We ran PET-MAD-S 1.6 (machine-learned potential) on the neutral Ca vacancy (site 3 of 4) in Sn2Ca7GeN2 (space group Cmmm, orthorhombic) (24-atom supercell, referenced to the pure elements) and found that its formation energy is 3.16 eV.

We ran GGA-PBEsol on the (100) face of Ga3NPAs (space group Imm2, orthorhombic) (3.7-Å-thick slab) and found that its IP is 4.74 eV.

We ran PET-OMAD-S (machine-learned potential) on Ag8InTe6 (space group P1, triclinic) (middle dopant pair) (remark: doubtful: the cells may differ in a second way, such as a distortion that only some of them made, so their differences needn't come from the stated change) and found that its pair interaction energy E_int (negative values indicate attraction) is -0.330 eV.

We ran r2SCAN meta-GGA on the neutral Au vacancy in SnAgAu2 (space group P4/mmm, tetragonal) (32-atom supercell, referenced to the pure elements) and found that its formation energy is 0.50 eV.